Computed values

Q: What does HSE06 give for a Se-on-O substitution in monoclinic HfO2 (charge -1, spin 1/2, on the O site with 3 Hf at a mean 2.08 Å, about C1 symmetry, nucleus: Hf with 6 O at 2.13 to 2.25 Å and 1 Se at 2.47 Å, with the most spin) (remark: hardly checked against measurements for such a metal; the orbital term is left out, and may be large; the isotropic part lacks core polarization)?
A: The isotropic ¹⁷⁷Hf hyperfine coupling a is -26.7 MHz and the axial ¹⁷⁷Hf hyperfine coupling b (A∥ = a + 2b) is -6.59 MHz.